First-principles data

Within r²SCAN, Ga2Zn2Sr (space group I4/mmm) is found to have an average interband ε₂ between 800 and 2500 nm of 17. AuNi2Ca6 (space group Immm) was studied in r²SCAN, where its average interband ε₂ between 800 and 2500 nm equals 36. Pd8InAl2 (space group C2/m) was studied in r²SCAN, where its average interband ε₂ between 800 and 2500 nm equals 31. Within r²SCAN+rVV10, AgPdSrSb2 (space group I-4m2) is found to have an average interband ε₂ between 800 and 2500 nm of 17. Within r²SCAN, Al10Ru2Mg (space group Cmcm) is found to have an average interband ε₂ between 800 and 2500 nm of 38. Y2NbMnSi2 (space group P-4m2) was studied in r²SCAN, where its average interband ε₂ between 800 and 2500 nm equals 30. Within r²SCAN, Ag3CuSc2 (space group P4mm) is found to have an average interband ε₂ between 800 and 2500 nm of 16. Within r²SCAN, Ga2CuSc3 (space group P4/mmm) is found to have an average interband ε₂ between 800 and 2500 nm of 25.